Computed values

We ran r2SCAN meta-GGA on a regular Ge-Ge bond with added O near the interface of nitrided GeO2 on Ge(001) (1.1 Å into the Ge from interface 2) (remark: one site in one model; one charge is only metastable; the defect moves or rebonds away from this site; the same calculation in HSE06 missed its lab check) and found that its transition level above valence band of Ge (+1/0) is -1.29 eV.